According to ωB97M-V/SMD//B3LYP-D4, the aqueous cleavage of the Ga-P bond of GaCl2(H2O)-PH2 (a cluster model of GaP) by HF (3 further explicit waters, etchant at 1 mol/L, a path on which the metal first binds the new group) (remark: this method missed its lab check; includes the metal's uptake of water; the metal may hold too few waters) has an electronic complexation energy (reactant complex minus separated reactants) of -49.0 kJ/mol, an E_el(TS1) − E_el(separated reactants) for Ga–F bond formation with H transfer of -22.9 kJ/mol, an electronic energy of the first intermediate (bond intact, new non-water ligand on the metal) relative to the separated reactants of -56.9 kJ/mol, a TS2 electronic energy (H transfer, vs. free reactants) of -6.8 kJ/mol, an electronic energy ΔE of intermediate 2 measured from the isolated reactants, with the bond retained and a new non-aqua ligand on the metal of -56.0 kJ/mol and an electronic energy change from the separated reactants to transition state 3 (Ga-P bond dissociation) of -54.2 kJ/mol.
According to ωB97M-V/SMD//B3LYP-D4, aqueous-phase scission of the hafnium–oxygen bond in Hf(OH)3-OHf(OH)3 (a molecular model for HfO2) by the HF2⁻ ion (with 3 extra explicit water molecules and 1 M etchant, route where the new group first attaches to the metal) (remark: this method missed its lab check; includes the metal's uptake of water; the metal may hold too few waters; forms with a further bridge, which can be much lower, were left out) has an electronic complexation energy (reactant complex minus separated reactants) of -146.7 kJ/mol, a ΔE_elec of TS1 (Hf-F formation) vs. separated reactants of -142.9 kJ/mol, an electronic energy of the first intermediate (bond intact, new non-water ligand on the metal) relative to the separated reactants of -209.2 kJ/mol, an E_el(TS2, 2 H transfers) − E_el(separated reactants) of -146.2 kJ/mol, an electronic energy ΔE of intermediate 2 measured from the isolated reactants, with the bond retained and a new non-aqua ligand on the metal of -210.1 kJ/mol and a ΔE_el(TS3, Hf–F formation) vs. separated reactants of -182.5 kJ/mol.
At the ωB97M-V/SMD//B3LYP-D4 level, rupture of the silicon–carbon bond of the low-k organosilicate model compound SiF3-CH3 by the F⁻ anion in an aqueous medium (microsolvated by 4 extra waters, 1 mol/L etchant, associative route) (remark: this method missed its lab check) shows an electronic complexation energy (reactant complex minus separated reactants) of -17.2 kJ/mol, a ΔE_el (separated reactants → INT1 adduct) of -69.1 kJ/mol, an electronic energy of TS2 (Si–O bond formation) relative to separated reactants of -47.9 kJ/mol, an electronic energy of the adduct intermediate IM2 with respect to the separated reactants of -57.1 kJ/mol, a third-transition-state electronic energy ΔE measured from the isolated reactants (Si–C bond scission accompanied by H transfer) of 57.8 kJ/mol and an electronic energy of the product complex relative to the isolated reactants of -164.3 kJ/mol.
At the ωB97M-V/SMD//B3LYP-D4 level, the hydrolysis of the Ge–Cl bond of Ge(OH)3-Cl in water (associative pathway in pure water, 3 extra explicit H2O) (remark: this method missed its lab check) shows an electronic complexation energy (reactant complex minus separated reactants) of -43.8 kJ/mol, a ΔE_elec of TS1 (Ge-O formation) vs. separated reactants of -29.1 kJ/mol, a ΔE_el (separated reactants → INT1 adduct) of -44.5 kJ/mol, a TS2 electronic energy (H transfer, vs. free reactants) of -36.4 kJ/mol, an electronic energy of the adduct intermediate IM2 with respect to the separated reactants of -37.9 kJ/mol and an electronic energy change from the separated reactants to transition state 3 (Ge-Cl bond dissociation) of -33.5 kJ/mol.
At the ωB97M-V/SMD//B3LYP-D4 level, aqueous-phase scission of the gallium–nitrogen bond in Ga(OH)2(H2O)-NHGa(OH)2(H2O) (a molecular model for GaN) by H3PO4 (with 3 extra explicit water molecules and 1 M etchant, route where the new group first attaches to the metal) (remark: this method missed its lab check; includes the metal's uptake of water; the metal may hold too few waters; forms with a further bridge, which can be much lower, were left out) shows an electronic complexation energy (reactant complex minus separated reactants) of -107.6 kJ/mol, an electronic energy ΔE of the intact-bond intermediate with a new non-aqua ligand on the metal, measured from the isolated reactants of -136.4 kJ/mol, an electronic energy of the second transition state (Ga–N bond breaking with hydrogen transfer) with respect to the isolated reactants of -54.9 kJ/mol and an electronic energy of the product complex relative to the isolated reactants of -139.0 kJ/mol.
According to ωB97M-V/SMD//B3LYP-D4, the splitting of the Si–Si linkage in SiH2(SiH3)-SiH3 (a molecular model of silicon) by the combined action of two HF in water (3 extra explicit H2O, [preassociated etchant] = 1 M, direct route, no adduct) (remark: this method missed its lab check) has an electronic complexation energy (reactant complex minus separated reactants) of -20.5 kJ/mol, an electronic energy of the transition state relative to the separated reactants (Si-F forms, Si-Si breaks and 5 H transfers) of 73.3 kJ/mol and an electronic energy of the product complex relative to the isolated reactants of -95.5 kJ/mol.
At the ωB97M-V/SMD//B3LYP-D4 level, the aqueous reaction Zn(OH)(H2O)2-OSn(OH)3 + HF (Zn-O scission, cluster model of In, Ga, Zn or Sn oxide, e.g. IGZO, ITO) (with 3 extra explicit water molecules and 1 M etchant, route where the new group first attaches to the metal) (remark: this method missed its lab check; includes the metal's uptake of water; the metal may hold too few waters; forms with a further bridge, which can be much lower, were left out) shows an electronic complexation energy (reactant complex minus separated reactants) of -162.2 kJ/mol, a ΔE_elec of TS1 (Zn-F formation) vs. separated reactants of -152.4 kJ/mol, an electronic energy ΔE of the intact-bond intermediate with a new non-aqua ligand on the metal, measured from the isolated reactants of -177.5 kJ/mol, a second-step (Zn–O bond scission) transition-state electronic energy relative to the reactants at infinite separation of -142.8 kJ/mol and an electronic energy of the product complex relative to the isolated reactants of -158.5 kJ/mol.
At the ωB97M-V/SMD//B3LYP-D4 level, the wet-chemical oxidation of SiGe by aqueous peracetic acid as modeled at the Si-H bond of the Si(GeH3)(SiH3)2-H cluster (etchant conc. 1 M, single-step oxidation, 3 added explicit H₂O) (remark: this method missed its lab check) shows an electronic complexation energy (reactant complex minus separated reactants) of -32.4 kJ/mol and an electronic energy of the product complex relative to the isolated reactants of -446.7 kJ/mol.
At the ωB97M-V/SMD//B3LYP-D4 level, Si–N bond cleavage by HF2⁻ at Si(NH2)2-NH in the Si(NH2)2NH(SiH2NH)2 ring (silicon nitride cluster model) in aqueous solution (microsolvated by 3 extra waters, 1 mol/L etchant, associative route) (remark: this method missed its lab check) shows an electronic complexation energy (reactant complex minus separated reactants) of -50.7 kJ/mol, a ΔE_elec of TS1 (Si-F formation) vs. separated reactants of -42.1 kJ/mol, a ΔE_el (separated reactants → INT1 adduct) of -84.4 kJ/mol, a TS2 electronic energy (H transfer, vs. free reactants) of -29.6 kJ/mol, an electronic energy of the adduct intermediate IM2 with respect to the separated reactants of -34.4 kJ/mol and a ΔE(TS3, H transfer) relative to isolated reactants of -31.1 kJ/mol.
At the ωB97M-V/SMD//B3LYP-D4 level, the splitting of the silicon model compound SiHF2-SiH3 at the Si-Si bond by the OH⁻ anion in water (microsolvated by 3 extra waters, 1 mol/L etchant, associative route) (remark: this method missed its lab check) shows an electronic complexation energy (reactant complex minus separated reactants) of -22.3 kJ/mol, a ΔE_el (separated reactants → INT1 adduct) of -133.2 kJ/mol, an E_el(TS2, Si–Si breaking) − E_el(separated reactants) of -77.8 kJ/mol, an INT2 electronic energy relative to infinitely separated reactants (bond broken, new substituent on the central atom) of -87.1 kJ/mol, a ΔE_elec of the third TS (2 H transfers) relative to the isolated reactants of -69.2 kJ/mol and an electronic energy of the product complex relative to the isolated reactants of -246.1 kJ/mol.
According to ωB97M-V/SMD//B3LYP-D4, the aqueous cleavage of the Si-N bond of Si(NH2)2(OH)-NHSiH3 (a cluster model of silicon nitride) by water (helped by NH4⁺) (microsolvated by 3 extra waters, 1 mol/L etchant, associative route) (remark: this method missed its lab check) has an electronic complexation energy (reactant complex minus separated reactants) of -42.8 kJ/mol, an E_el(TS1) − E_el(separated reactants) for Si–O bond formation with H transfer of -13.9 kJ/mol, a ΔE_el (separated reactants → INT1 adduct) of -85.6 kJ/mol, a TS2 electronic energy (H transfer, vs. free reactants) of -42.3 kJ/mol, an electronic energy of the adduct intermediate IM2 with respect to the separated reactants of -73.9 kJ/mol and a ΔE(TS3, H transfer) relative to isolated reactants of -58.4 kJ/mol.
According to ωB97M-V/SMD//B3LYP-D4, the aqueous cleavage of the Si-Si bond of Si(SiH3)F2-SiH3 (a cluster model of silicon) by NH3 (3 further explicit waters, etchant at 1 mol/L, associative path) (remark: this method missed its lab check) has an electronic complexation energy (reactant complex minus separated reactants) of -35.0 kJ/mol, an electronic energy of the first transition state relative to the separated reactants (Si-N forms and Si-O forms) of -5.2 kJ/mol, a ΔE_el (separated reactants → INT1 adduct) of -40.3 kJ/mol, an E_el(TS2, Si–Si breaking) − E_el(separated reactants) of 19.0 kJ/mol, an INT2 electronic energy relative to infinitely separated reactants (bond broken, new substituent on the central atom) of 14.0 kJ/mol and a ΔE_elec of the third TS (2 H transfers) relative to the isolated reactants of 21.6 kJ/mol.
According to ωB97M-V/SMD//B3LYP-D4, the acidic hydrolysis of the Si-Si bond of Si(SiH3)F2-SiH3 (Si cluster model) by H3O⁺(aq) (microsolvated by 3 additional H2O, c(etchant) = 1 mol/L, direct path without an adduct) (remark: this method missed its lab check; probably too high, as the hydronium must stay beside the bond) has an electronic complexation energy (reactant complex minus separated reactants) of -26.1 kJ/mol, an electronic energy of the transition state relative to the separated reactants (Si-O forms, Si-Si breaks and H transfer) of 95.1 kJ/mol and an electronic energy of the product complex relative to the isolated reactants of -130.5 kJ/mol.
According to ωB97M-V/SMD//B3LYP-D4, the Si–N bond-breaking reaction of Si(OH)3-NH2 (a cluster representing silicon nitride) with HF and H3PO4 in water (with 3 extra water molecules treated explicitly, 1 mol L⁻¹ preassembled etchant, via an associative pathway) (remark: this method missed its lab check) has an electronic complexation energy (reactant complex minus separated reactants) of -75.3 kJ/mol, an E_el(TS1) − E_el(separated reactants) for Si–F bond formation with H transfer of -70.1 kJ/mol, an electronic energy ΔE of the addition intermediate referenced to the free reactants of -129.7 kJ/mol, a second-step (Si–N bond scission) transition-state electronic energy relative to the reactants at infinite separation of -89.6 kJ/mol and an electronic energy of the product complex relative to the isolated reactants of -158.8 kJ/mol.
At the ωB97M-V/SMD//B3LYP-D4 level, Hf silicate Hf-O scission by HF2⁻ (Hf(OH)3-OSi(OH)3 cluster, aqueous phase) (with 3 extra explicit water molecules and 1 M etchant, route where the new group first attaches to the metal) (remark: this method missed its lab check; includes the metal's uptake of water; the metal may hold too few waters; forms with a further bridge, which can be much lower, were left out) shows an electronic complexation energy (reactant complex minus separated reactants) of -155.2 kJ/mol, a ΔE_elec of TS1 (Hf-F formation) vs. separated reactants of -130.0 kJ/mol, an electronic energy of the first intermediate (bond intact, new non-water ligand on the metal) relative to the separated reactants of -190.2 kJ/mol, an electronic energy of TS2 (Hf–F bond formation) relative to separated reactants of -143.4 kJ/mol, an electronic energy ΔE of intermediate 2 measured from the isolated reactants, with the bond retained and a new non-aqua ligand on the metal of -221.5 kJ/mol and a ΔE_elec of the third TS (2 H transfers) relative to the isolated reactants of -165.8 kJ/mol.
At the ωB97M-V/SMD//B3LYP-D4 level, the aqueous cleavage of the Si-N bond of Si(NHSiH3)3-NH2 (a cluster model of silicon nitride) by F⁻ with NH4⁺ (3 further explicit waters, etchant at 1 mol/L, its parts already together, associative path) (remark: this method missed its lab check) shows an electronic complexation energy (reactant complex minus separated reactants) of -38.6 kJ/mol, a ΔE_elec of TS1 (Si-F formation) vs. separated reactants of -18.7 kJ/mol, an electronic energy ΔE of the addition intermediate referenced to the free reactants of -86.9 kJ/mol, a second-step (Si–N bond scission) transition-state electronic energy relative to the reactants at infinite separation of -48.2 kJ/mol and an electronic energy of the product complex relative to the isolated reactants of -91.9 kJ/mol.
According to ωB97M-V/SMD//B3LYP-D4, the aqueous cleavage of the Ge-H bond of GeH(GeH3)2-H (a cluster model of germanium) by water (1 further explicit water, in pure water, direct path with no adduct) (remark: this method missed its lab check) has an electronic complexation energy (reactant complex minus separated reactants) of -18.1 kJ/mol, an electronic energy of the transition state relative to the separated reactants (Ge-O forms, Ge-H breaks and H transfer) of 177.4 kJ/mol and an electronic energy of the product complex relative to the isolated reactants of 5.7 kJ/mol.
According to ωB97M-V/SMD//B3LYP-D4, the aqueous cleavage of the Si-O bond of Si(CH3)(OH)2-OSi(OH)3 (a cluster model of a low-k organosilicate) by OH⁻ (3 further explicit waters, etchant at 1 mol/L, associative path) (remark: this method missed its lab check) has an electronic complexation energy (reactant complex minus separated reactants) of -111.1 kJ/mol, an E_el(TS1) − E_el(separated reactants) for Si–O bond formation with H transfer of -49.9 kJ/mol, an electronic energy ΔE of the addition intermediate referenced to the free reactants of -70.3 kJ/mol, a second-step (Si–O bond scission) transition-state electronic energy relative to the reactants at infinite separation of -51.9 kJ/mol and an electronic energy of the product complex relative to the isolated reactants of -95.9 kJ/mol.
According to ωB97M-V/SMD//B3LYP-D4, Si–N bond cleavage by F⁻ in the silicon nitride cluster model Si(NH2)3-NHSi(OH)3 in aqueous solution (microsolvated by 3 extra waters, 1 mol/L etchant, associative route) (remark: this method missed its lab check) has an electronic complexation energy (reactant complex minus separated reactants) of -61.4 kJ/mol, a ΔE_elec of TS1 (Si-F formation) vs. separated reactants of -26.7 kJ/mol, a ΔE_el (separated reactants → INT1 adduct) of -42.6 kJ/mol, a TS2 electronic energy (H transfer, vs. free reactants) of -41.2 kJ/mol, an electronic energy of the adduct intermediate IM2 with respect to the separated reactants of -76.5 kJ/mol and a ΔE(TS3, H transfer) relative to isolated reactants of -36.9 kJ/mol.
According to ωB97M-V/SMD//B3LYP-D4, the aqueous oxidation of the Si-Si bond of Si(AsH2)(SiH3)(OH)-SiH3 (a cluster model of silicon with arsenic) by H2O2 (3 more waters included explicitly, 1 mol dm⁻³ etchant, oxidation proceeds stepwise) (remark: this method missed its lab check) has an electronic complexation energy (reactant complex minus separated reactants) of -37.6 kJ/mol, an E_el(TS1) − E_el(separated reactants) for Si–O bond formation with H transfer of 18.4 kJ/mol, an electronic energy ΔE of the addition intermediate referenced to the free reactants of 15.3 kJ/mol, an electronic energy of the second transition state relative to the separated reactants (Si-O forms, Si-Si breaks, O-O breaks and H transfer) of 50.0 kJ/mol and an electronic energy of the product complex relative to the isolated reactants of -569.2 kJ/mol.
According to ωB97M-V/SMD//B3LYP-D4, Ge-H scission by HF (aq., Ge(SiH3)2F-H cluster for SiGe) (microsolvated by 3 extra waters, 1 mol/L etchant, associative route) (remark: this method missed its lab check) has an electronic complexation energy (reactant complex minus separated reactants) of -29.6 kJ/mol, an E_el(TS1) − E_el(separated reactants) for Ge–F bond formation with H transfer of -14.3 kJ/mol, an electronic energy ΔE of the addition intermediate referenced to the free reactants of -14.2 kJ/mol, an electronic energy of TS2 (Ge–H bond cleavage and H transfer) relative to separated reactants of 79.9 kJ/mol and an electronic energy of the product complex relative to the isolated reactants of -37.5 kJ/mol.
According to ωB97M-V/SMD//B3LYP-D4, the aqueous cleavage of the Si-O bond of Si(OH)3-OC2H5 (a cluster model of deposited SiO2) by HF2⁻ (microsolvated by 3 extra waters, 1 mol/L etchant, associative route) (remark: this method missed its lab check) has an electronic complexation energy (reactant complex minus separated reactants) of -60.3 kJ/mol, an E_el(TS1) − E_el(separated reactants) for Si–F bond formation with H transfer of -25.9 kJ/mol, a ΔE_el (separated reactants → INT1 adduct) of -44.3 kJ/mol, an E_el(TS2, 2 H transfers) − E_el(separated reactants) of -33.3 kJ/mol, an electronic energy of the adduct intermediate IM2 with respect to the separated reactants of -55.3 kJ/mol and an electronic energy change from the separated reactants to transition state 3 (Si-O bond dissociation) of -47.5 kJ/mol.
According to ωB97M-V/SMD//B3LYP-D4, the aqueous cleavage of the Si-O bond of Si(OSiH3)3-OSiH3 (a cluster model of SiO2) by HF2⁻ (3 further explicit waters, etchant at 1 mol/L, associative path) (remark: this method missed its lab check) has an electronic complexation energy (reactant complex minus separated reactants) of -32.6 kJ/mol, a ΔE_elec of TS1 (Si-F formation) vs. separated reactants of -27.6 kJ/mol, a ΔE_el (separated reactants → INT1 adduct) of -47.8 kJ/mol, an electronic energy of the adduct intermediate IM2 with respect to the separated reactants of -33.1 kJ/mol, an electronic energy change from the separated reactants to transition state 3 (Si-O bond dissociation) of -25.7 kJ/mol and an electronic energy of the product complex relative to the isolated reactants of -76.2 kJ/mol.
According to ωB97M-V/SMD//B3LYP-D4, the aqueous oxidation of the Si-H bond of Si(OSiH3)3-H (a cluster model of silicon's native oxide) by HOCl (3 more waters included explicitly, 1 mol dm⁻³ etchant, oxidation proceeds stepwise) (remark: this method missed its lab check) has an electronic complexation energy (reactant complex minus separated reactants) of -29.7 kJ/mol, an E_el(TS1) − E_el(separated reactants) for Si–O bond formation with H transfer of 9.5 kJ/mol, an electronic energy ΔE of the addition intermediate referenced to the free reactants of 7.7 kJ/mol, an electronic energy of the second transition state relative to the separated reactants (H-O forms, Si-H breaks and O-Cl breaks) of 60.9 kJ/mol and an electronic energy of the product complex relative to the isolated reactants of -430.5 kJ/mol.